Simulation summary

Within RPBE//r²SCAN+rVV10, the reaction Zr* + 4 F* + 3 Si(CH3)3(OCH3)(g) → Zr vacancy + ZrF(OCH3)3(g) + 3 SiF(CH3)3(g) at a top Zr atom (originally bonded to 6 F) on β-ZrF4(-111) (1.80 nm² cell) (remark: r2SCAN+rVV10 missed its lab check on which materials etch) is found to have an overall reaction energy per atom removed of 0.17 eV.